Simulation summary

r²SCAN+SOC gives the (0001) surface plane of Al2Pt3 [#194] (film thickness 19.4 Å) (remark: doubtful: it includes the strain energy of another functional's geometry) a surface energy of 1.15 J/m².
r2SCAN meta-GGA gives SnAl2ZnO6 [#146] a lattice constant a of 5.023 Å and a lattice constant c of 13.37 Å.
HSE06 hybrid DFT gives Cu7Pt4Co [#10] (remark: doubtful: it includes the strain energy of another functional's geometry) an energy of mixing from Co5Cu7 and Pt5Cu7 in the Cmmm structure of -88.93 meV/atom.
r²SCAN0 predicts that Se substituting for Zn in ZnGeO3 [Pnma] (1 in 8) has a computed gap between filled and empty levels of 2.833 eV.
r²SCAN+D3(BJ) gives a sheet of Ta2Te3 [P21/m] (2 layers) a work function of 4.41 eV.
r²SCAN+rVV10 gives the (110) surface of MnRhNiGa [F-43m] (4.2 Å film) a density of states within about 0.2 eV of the Fermi level of 0.513 states/eV per atom, a spin polarisation near the Fermi level of -12.64 % and a largest spin moment on one atom of 4.163 μB.
rVV10 predicts that a two-dimensional structure of PtVSe4 [#12] (1-layer-thick film) (remark: doubtful: the cells may differ in a second way, such as a distortion that only some of them made, so their differences needn't come from the stated change) has an electron affinity of 4.91 eV.
r²SCAN+SOC gives ScHfZn2 [P4/mmm] a density of states within about 0.4 eV of the Fermi level of 0.677 states/eV per atom.